- Ru<sub>2</sub>Zr<sub>3</sub>Si<sub>4</sub> (010) in C2/m, d<sub>slab</sub> = 8.0 Å: HSE12 D(E) averaged from about 0.2 eV below to about 0.2 eV above E<sub>F</sub> 0.371 states/eV per atom
- AlNi<sub>8</sub> (001) in I4/mmm, d<sub>slab</sub> = 5.2 Å: DFT (PBEsol) work function φ 5.0 eV